Calculated properties

r2SCAN+rVV10 gives RuIr2O7 (C2221, no. 20) a mean atomic volume of 10.4 Å3/atom.